Simulation summary

We ran TASK on r2SCAN+rVV10 geometries on 2H-WS2 (P63/mmc) with N on 1.56% of the S sites (5.7×10²⁰ cm⁻³) (bulk layered crystal, periodic array of neutral dopants, at the undoped r2SCAN+rVV10 lattice, no spin-orbit coupling) (remark: not checked against measurements) and found that its energy of the conduction valley at 0.25 of the way from K to H relative to the band edge (undoped host) is 0.023 eV and its change on doping in the energy of the conduction valley at 0.25 of the way from K to H relative to the band edge is -0.065 eV.
When S-site-doped 2H-WS2 (P63/mmc) with an atomic ratio Cl/(S + Cl) of 2.08% (7.7×10²⁰ cm⁻³) (layered bulk, periodic dopants (q = 0), undoped r2SCAN+rVV10 cell, w/o SOC) is calculated with TASK on r2SCAN+rVV10 geometries (remark: not checked against measurements; its carriers are neither clearly free nor bound), the energy of the conduction valley at 0.25 of the way from K to H relative to the band edge (undoped host) is 0.022 eV.
When 2H-phase WS2 (P63/mmc) with 6.25% substitution of Br for S (dopant density 2.3×10²¹ cm⁻³) (layered bulk, periodic dopants (q = 0), undoped r2SCAN+rVV10 cell, w/o SOC) is calculated with HSE06 on r2SCAN+rVV10 geometries (remark: not checked against measurements), the energy of the conduction valley at 0.25 of the way from K to H relative to the band edge (undoped host) is 0.125 eV and the change on doping in the energy of the conduction valley at 0.25 of the way from K to H relative to the band edge is 0.342 eV.
We ran LAK on r2SCAN+rVV10 geometries on 2H-MoSe2 (P63/mmc) with Re on 12.5% of the Mo sites (2.0×10²¹ cm⁻³) (bulk layered crystal, periodic array of neutral dopants, at the undoped r2SCAN+rVV10 lattice, no spin-orbit coupling) (remark: not checked against measurements) and found that its energy of the conduction valley at 0.25 of the way from K to H relative to the band edge (undoped host) is 0.172 eV, its depth of the valence valley at K below the valence band edge (undoped host) is 0.315 eV and its change on doping in the depth of the valence valley at K below the valence band edge is -0.003 eV.
We ran TASK on r2SCAN+rVV10 geometries on Se-site-doped 2H-WSe2 (P63/mmc) with an atomic ratio As/(Se + As) of 1.56% (5.0×10²⁰ cm⁻³) (layered bulk, periodic dopants (q = 0), undoped r2SCAN+rVV10 cell, w/o SOC) (remark: not checked against measurements) and found that its energy of the conduction valley at 0.25 of the way from K to H relative to the band edge (undoped host) is 0.096 eV, its change on doping in the energy of the conduction valley at 0.25 of the way from K to H relative to the band edge is 0.000 eV, its depth of the valence valley at K below the valence band edge (undoped host) is 0.222 eV and its change on doping in the depth of the valence valley at K below the valence band edge is -0.025 eV.
We ran r2SCAN on r2SCAN+rVV10 geometries on W-site-doped 2H-WSe2 (P63/mmc) with an atomic ratio Re/(W + Re) of 4.17% (6.7×10²⁰ cm⁻³) (bulk layered crystal, periodic array of neutral dopants, at the undoped r2SCAN+rVV10 lattice, site symmetry mm2, no spin-orbit coupling) (remark: not checked against measurements; another form is close in energy, and other methods may prefer it) and found that its energy of the conduction valley at 0.25 of the way from K to H relative to the band edge (undoped host) is 0.255 eV, its change on doping in the energy of the conduction valley at 0.25 of the way from K to H relative to the band edge is 0.009 eV, its depth of the valence valley at K below the valence band edge (undoped host) is 0.225 eV and its change on doping in the depth of the valence valley at K below the valence band edge is -0.013 eV.
We ran LAK on r2SCAN+rVV10 geometries on 2H-MoSe2 (P63/mmc) with N on 1.56% of the Se sites (5.0×10²⁰ cm⁻³) (bulk layered crystal, periodic array of neutral dopants, at the undoped r2SCAN+rVV10 lattice, no spin-orbit coupling) (remark: not checked against measurements; its carriers are neither clearly free nor bound) and found that its energy of the conduction valley at 0.25 of the way from K to H relative to the band edge (undoped host) is 0.172 eV, its change on doping in the energy of the conduction valley at 0.25 of the way from K to H relative to the band edge is -0.082 eV and its depth of the valence valley at K below the valence band edge (undoped host) is 0.313 eV.